DFT results

Q: What does EV93 give for Li2CdSnBr6 [R3] (+0.75% biaxial strain in the (10-10) plane)?
A: The theoretical E<sub>gap</sub> is 2.73 eV.